Calculated properties

[rev-vdW-DF2 with HSE06 band edges] quartz-type germanium dioxide, Ta_i defect, using elemental reference phases for the atomic chemical potentials (remark: a lower state may be missing; an unsure finite-size correction; the guest may have taken a host atom's site; not checked against measurements): formation energy with Fermi level in mid gap = -2.91 eV, most stable charge with Fermi level in mid gap = 3 e
[DFT-HSE06] GeAsSe (Pnna), interstitial H, with the pure elements as reservoirs (remark: a lower state may be missing; not checked against measurements): formation energy with Fermi level in mid gap = 0.62 eV, most stable charge with Fermi level in mid gap = 1 e, formation energy with Fermi level at valence band top (charge +1) = -0.53 eV, formation energy with Fermi level at valence band top (charge -1) = 2.89 eV
[r2SCAN with HSE06 band edges] rhombohedral aluminum fluoride, Ni_i defect, using elemental reference phases for the atomic chemical potentials (remark: a lower state may be missing; not checked against measurements): formation energy with Fermi level in mid gap = 3.06 eV, most stable charge with Fermi level in mid gap = 1 e
[r2SCAN with HSE06 band edges] CuAu-ordered Ga0.5Al0.5As, In_Ga defect, ordered compound, μi set to the pure elements (remark: not checked against measurements): formation energy with Fermi level in mid gap = 0.24 eV, most stable charge with Fermi level in mid gap = 0.00 e
[rev-vdW-DF2 with HSE06 band edges] Ge (germanium), Cr_Ge defect, using elemental reference phases for the atomic chemical potentials (remark: an unsure finite-size correction; not checked against measurements): formation energy with Fermi level in mid gap = 1.98 eV, most stable charge with Fermi level in mid gap = 0.00 e
[rev-vdW-DF2 with HSE06 band edges] Cu2O (Pn-3m), Mg on Cu's site, with the pure elements as reservoirs (remark: not checked against measurements): formation energy with Fermi level in mid gap = -1.76 eV, most stable charge with Fermi level in mid gap = 1 e
[DFT-HSE06] monoclinic Al7BN8 (Cm, monoclinic), Ti_Al defect, chemically ordered alloy, 4b position with a first shell of 4 N at a mean radius of 1.90 Å, each μ fixed at its elemental-phase value (remark: a hybrid suits this metal reservoir poorly; not checked against measurements): formation energy with Fermi level in mid gap = 0.19 eV, most stable charge with Fermi level in mid gap = 1 e, formation energy with Fermi level at valence band top (charge +1) = -2.34 eV, formation energy with Fermi level at valence band top (charge 0) = 0.79 eV, formation energy with Fermi level at valence band top (charge -1) = 5.17 eV, formation energy with Fermi level at valence band top (charge -2) = 9.82 eV
[DFT-HSE06] HfZrO4 (P-1), F on O's site, an ordered alloy, on the 2i site with 1 Hf + 2 Zr + 1 O neighbours at a mean 2.20 Å, with the pure elements as reservoirs (remark: not checked against measurements): formation energy with Fermi level in mid gap = -1.08 eV, most stable charge with Fermi level in mid gap = 1 e, formation energy with Fermi level at valence band top (charge +1) = -3.81 eV, formation energy with Fermi level at valence band top (charge 0) = 1.41 eV
[r2SCAN with HSE06 band edges] α-alumina, Pd_i defect, using elemental reference phases for the atomic chemical potentials (remark: a lower state may be missing; not checked against measurements): formation energy with Fermi level in mid gap = 9.49 eV, most stable charge with Fermi level in mid gap = 1 e
[DFT-HSE06] rhombohedral Pb2ZrTiO6 (PZT 50/50) (R3m, rhombohedral), Sb_Pb defect, at the 3a Wyckoff position, CN = 9 (O), d_avg = 2.77 Å, Δμi = 0 for all exchanged species, referenced to the pure elements (remark: not checked against measurements): formation energy with Fermi level in mid gap = 0.10 eV, most stable charge with Fermi level in mid gap = 1 e, formation energy with Fermi level at valence band top (charge +3) = -3.20 eV, formation energy with Fermi level at valence band top (charge +1) = -1.86 eV, formation energy with Fermi level at valence band top (charge 0) = 1.44 eV
[rev-vdW-DF2 with HSE06 band edges] hexagonal La2O3 (P-3m1), interstitial Ru, with the pure elements as reservoirs (remark: a lower state may be missing; not checked against measurements): formation energy with Fermi level in mid gap = 3.50 eV, most stable charge with Fermi level in mid gap = 2 e
[DFT-HSE06] rutile titanium dioxide (P4_2/mnm, tetragonal), Mo_Ti defect, using elemental reference phases for the atomic chemical potentials (remark: a hybrid suits this metal reservoir poorly; not checked against measurements): formation energy with Fermi level in mid gap = 2.82 eV, most stable charge with Fermi level in mid gap = 2 e, formation energy with Fermi level at valence band top (charge +2) = -0.58 eV, formation energy with Fermi level at valence band top (charge +1) = 1.59 eV, formation energy with Fermi level at valence band top (charge 0) = 4.13 eV, formation energy with Fermi level at valence band top (charge -1) = 6.91 eV
[rev-vdW-DF2 with HSE06 band edges] CaF2 (Fm-3m), Hf on Ca's site, with the pure elements as reservoirs (remark: not checked against measurements): formation energy with Fermi level in mid gap = 0.17 eV, most stable charge with Fermi level in mid gap = 2 e
[r2SCAN with HSE06 band edges] ordered inverse spinel zinc orthostannate (P4_122, tetragonal), Gd_Zn defect, Wyckoff position 4c, 4-fold coordinated by O, mean distance 1.99 Å, elemental reservoirs (remark: the guest's 4f shell is frozen; not checked against measurements): formation energy with Fermi level in mid gap = -5.24 eV, most stable charge with Fermi level in mid gap = 1 e
[r2SCAN+rVV10 with HSE06 band edges] AlSb (aluminum antimonide), Cl_Sb defect, using elemental reference phases for the atomic chemical potentials (remark: not checked against measurements): formation energy with Fermi level in mid gap = 0.74 eV, most stable charge with Fermi level in mid gap = 0.00 e
[DFT-HSE06] WO3 (P21/c), interstitial As, with the pure elements as reservoirs (remark: a lower state may be missing; not checked against measurements): formation energy with Fermi level in mid gap = -2.66 eV, most stable charge with Fermi level in mid gap = 3 e, formation energy with Fermi level at valence band top (charge +3) = -7.33 eV
[DFT-HSE06] ferroelectric lithium niobate, B_Li defect, using elemental reference phases for the atomic chemical potentials (remark: not checked against measurements): formation energy with Fermi level in mid gap = -0.39 eV, most stable charge with Fermi level in mid gap = 2 e, formation energy with Fermi level at valence band top (charge +2) = -5.62 eV, formation energy with Fermi level at valence band top (charge +1) = -1.33 eV
[DFT-HSE06] rhombohedral barium titanate, Hf_Ba defect, using elemental reference phases for the atomic chemical potentials (remark: a hybrid suits this metal reservoir poorly; not checked against measurements): formation energy with Fermi level in mid gap = -1.04 eV, most stable charge with Fermi level in mid gap = 2 e, formation energy with Fermi level at valence band top (charge +2) = -5.33 eV
[DFT-HSE06] 2H-tungsten disulfide, Gd_W defect, using elemental reference phases for the atomic chemical potentials (remark: not converged with the cell's size; a hybrid suits this metal reservoir poorly; the guest's 4f shell is frozen; not checked against measurements): formation energy with Fermi level in mid gap = 0.58 eV, most stable charge with Fermi level in mid gap = -1 e, formation energy with Fermi level at valence band top (charge -1) = 1.37 eV
[rev-vdW-DF2 with HSE06 band edges] ceria (CeO2) (Fm-3m, cubic), C_Ce defect, using elemental reference phases for the atomic chemical potentials (remark: not checked against measurements): formation energy with Fermi level in mid gap = 9.50 eV, most stable charge with Fermi level in mid gap = 0.00 e
[DFT-HSE06] alpha-SnO (P4/nmm), interstitial Mg, with the pure elements as reservoirs (remark: an unsure finite-size correction; a lower state may be missing; not checked against measurements): formation energy with Fermi level in mid gap = 1.12 eV, most stable charge with Fermi level in mid gap = 2 e, formation energy with Fermi level at valence band top (charge +2) = 0.78 eV, formation energy with Fermi level at valence band top (charge +1) = 0.99 eV, formation energy with Fermi level at valence band top (charge 0) = 1.27 eV
[rev-vdW-DF2 with HSE06 band edges] ZnTe (F-43m), interstitial Cl, with the pure elements as reservoirs (remark: a lower state may be missing; not checked against measurements): formation energy with Fermi level in mid gap = 0.65 eV, most stable charge with Fermi level in mid gap = -1 e
[r2SCAN+rVV10 with HSE06 band edges] InAs (indium arsenide), Bi_In defect, using elemental reference phases for the atomic chemical potentials (remark: a lower state may be missing; not checked against measurements): formation energy with Fermi level in mid gap = 1.51 eV, most stable charge with Fermi level in mid gap = 1 e
[DFT-HSE06] GaAs (gallium arsenide), Mo_i defect, using elemental reference phases for the atomic chemical potentials (remark: a lower state may be missing; a hybrid suits this metal reservoir poorly; not checked against measurements): formation energy with Fermi level in mid gap = 3.53 eV, most stable charge with Fermi level in mid gap = 1 e, formation energy with Fermi level at valence band top (charge +2) = 2.50 eV, formation energy with Fermi level at valence band top (charge +1) = 2.85 eV, formation energy with Fermi level at valence band top (charge 0) = 3.68 eV